{"compound": "monoclinic HfO2", "system": "S-Sn pair (S_O–Sn_Hf), charge -1, spin 1/2, on the O site with 3 Hf at a mean 2.08 Å, about C1 symmetry, nucleus: O with 3 Hf at 2.14 to 2.22 Å, 1 Sn at 2.20 Å and 1 O at 2.46 Å, 2.2 Å from the atom with the most spin", "method": "PBEsol on HSE06 geometries", "remark": "this charge is never the stable one", "isotropic ¹⁷O hyperfine coupling a [MHz]": -106, "axial ¹⁷O hyperfine coupling b (A∥ = a + 2b) [MHz]": -11.4, "quadrupole coupling eQVzz/h of ¹⁷O [MHz]": -1.25, "net spin on the atom (in its Voronoi cell) [electrons]": 0.091}
{"compound": "m-ZrO2", "system": "Y-vacancy pair (Y_Zr–V_O), charge 0, spin 1/2, on the O site with 3 Zr at a mean 2.09 Å, about C1 symmetry, nucleus: O with 2 Zr at 2.03 to 2.07 Å and 1 Y at 2.24 Å, 3.67 Å from the atom with the most spin", "method": "r²SCAN on HSE06 geometries", "remark": "in a test radical the isotropic part was over 25% off the all-electron value", "isotropic ¹⁷O hyperfine coupling a [MHz]": -7.53, "axial ¹⁷O hyperfine coupling b (A∥ = a + 2b) [MHz]": -2.06}
{"compound": "α-Al2O3", "space_group": "R-3c", "system": "Y-Zn pair (Y_Al–Zn_Al), charge +1, spin 1, about C1 symmetry, nucleus: O with 3 Al at 1.89 to 2.11 Å, with the most spin", "method": "DD-PBE0 on HSE06 geometries", "isotropic ¹⁷O hyperfine coupling a [MHz]": -28.2, "axial ¹⁷O hyperfine coupling b (A∥ = a + 2b) [MHz]": -60.9, "quadrupole coupling eQVzz/h of ¹⁷O [MHz]": -13.2, "net spin on the atom (in its Voronoi cell) [electrons]": 0.784}